Crystal  System  Theory  Remark  Result
bare InP(111)A-(2×2)  reaction In(CH3)3(g) → In(CH3)2* + CH3* (dissociative adsorption; In(CH3)2 goes to the P atom and CH3 to the In atom) at two bonded surface atoms (bare In and bare P), in-plane supercell area 1.80 nm²  r2SCAN+rVV10  not checked against measurements  adsorption energy before reaction (negative if bound) -0.99 eV; reaction energy (from the separated reactants to the product) -1.77 eV
(01-12) surface of InF3  ligand transfer F* + AlH(CH3)2 → H* + AlF(CH3)2, which hands H to a top In atom (originally bonded to 6 F), 1.17 nm² slab cell  rev-vdW-DF2//r2SCAN+rVV10  not checked against measurements  adsorption energy before reaction (negative if bound) -2.31 eV; reaction energy (from the separated reactants to the separated products) -0.86 eV; reaction energy (from the separated reactants to the adsorbed products, before desorption) -2.44 eV; desorption energy of the gaseous product 1.58 eV